Calculated properties

Task: estimate the DFT (r2SCAN) result for BaCuBS3 in C2/m.
Answer: V/N 22.9 Å³ per atom

Task: estimate the DFT (r2SCAN) result for Tl2Cu6Zn2Te9 in Immm, #71.
Answer: ρ 6.84 g/cm3, cohesive energy E_c 2.85 eV/atom and total DOS at the Fermi energy 0.313 per eV per atom

Q: What does vdW-DF3-opt2 give for ZnBeS2 in P3m1?
A: The ρ is 3.39 g/cm3.

Q: What does DFT (r2SCAN) give for Y4AsP2 in R-3m?
A: The formation energy from the elements is -1.56 eV/atom.

Task: estimate the r2SCAN+rVV10 result for Rb2MnCl6 in Fm-3m, #225.
Answer: ρ 3.15 g/cm3, E_compound − E_competing phases -85 meV atom⁻¹ and cohesive energy E_c 3.27 eV/atom

Q: What does r2SCAN+rVV10 give for tetradymite (Bi2Te2S) in R-3m?
A: The ρ is 7.33 g/cm3, the E_compound − E_competing phases is -11 meV atom⁻¹ and the cohesive energy E_c is 2.98 eV/atom.
In the lab, Bi2Te2S (R-3m) shows a density of 7.3 g/cm³ (tetradymite, natural mineral).

Q: What does r2SCAN+rVV10 give for PbSb2O6-type SrSb2O6?
A: The incompressibility is 106 GPa.

Q: What does DFT (PBE) give for La2MnCo6 in I4_1/amd, #141?
A: The net magnetic moment μ is 1.19 μB/atom.